Ta₃NiSi₄ [Pm] was studied in rSCAN, where its density of states within about 0.2 eV of the Fermi level equals 0.410 states/eV per atom.